We ran r²SCAN on double perovskite La₂ZnPtO₆ and found that its volume is 13 Å³/atom.